When Ba2GaPd2 in R-3m, No. 166 is calculated with r²SCAN+rVV10, the states at the Fermi level is 0.57 per eV per atom. When Se4SnZn2 in I-4, No. 82 is calculated with r²SCAN + spin-orbit coupling, the valence split off energy is 0.37 eV, the valence spin splitting is 0.00 meV, the conduction spin splitting is 0.00 meV and the conduction spin splitting coefficient α is 0.09 eV Å. We ran r²SCAN on AuCa2Pd3Si4 in P-4m2, No. 115 and found that its field gradient Vzz (Ca) is -0.25 ×10²¹ V/m², its field gradient's asymmetry (Ca) is 0.85, its quadrupole coupling size (Ca) is 0.242 MHz and its highest NQR line (Ca) is 0.048 MHz. When the 151Eu Mössbauer spectrum of EuInPd in P-62m, No. 189 is calculated with r²SCAN, the isomer shift against EuF3 (Eu) is -6.6 mm/s, the quadrupole coupling (Eu) is 5.63 mm/s and the field gradient Vzz (Eu) is 4.48 ×10²¹ V/m². When O3SrZr in R-3c, No. 167 is calculated with r²SCAN, the electron density of states mass is 0.85 m_e, the effective density of conduction states at 300 K is 2e+19 per cm³, the distance to the next conduction band is 0.07 eV, the hole mass is 2.9 m_e, the hole density of states mass is 9.3 m_e and the effective density of valence states at 300 K is 7.1e+20 per cm³. When Ba4CdO12Re2 in R3m, No. 160 is calculated with r²SCAN + spin-orbit coupling, the valence spin splitting is 0.00 meV, the valence spin splitting coefficient α is 0.07 eV Å, the conduction spin splitting is 11 meV and the conduction spin splitting coefficient α is 0.11 eV Å. We ran r²SCAN on ErLaS3 in P2_1/m, No. 11 and found that its nearest neighbours (Er–S) is 2.62 Å and its nearest neighbours (La–S) is 2.87 Å. When ZrNbAlC in P63mc is calculated with r²SCAN, the electrons per atom (filled shells, Zr 4d) is 3.0, the band centre from the Fermi level (filled shells, Zr 4d) is -2.60 eV, the electrons per atom (filled shells, Nb 4d) is 4.1, the band centre from the Fermi level (filled shells, Nb 4d) is -2.86 eV, the electrons per atom (filled shells, Al 3p) is 2.2 and the band centre from the Fermi level (filled shells, Al 3p) is -2.46 eV. When Rh2Ga9 in Pc is calculated with r²SCAN, the resistivity times mean free path along worst axis is 40.1 ×10⁻¹⁶ Ω m². When In7Mg4Zn in P-3m1, No. 164 is calculated with r²SCAN, the bulk modulus is 48 GPa. When Sc2Zn2Al in Immm is calculated with r²SCAN, the interband ε2 (3 eV) is 7.4 and the interband ε2 (5 eV) is 9.7. When Ba3BrTl in P2_1/m, No. 11 is calculated with r²SCAN+rVV10, the states at the Fermi level per eV per atom of its element (Ba 5d) is 0.52, the states at the Fermi level per eV per atom of its element (Tl 6s) is 0.021, the states at the Fermi level per eV per atom of its element (Tl 6p) is 0.63 and the states at the Fermi level per eV per atom of its element (Br 4p) is 0.017.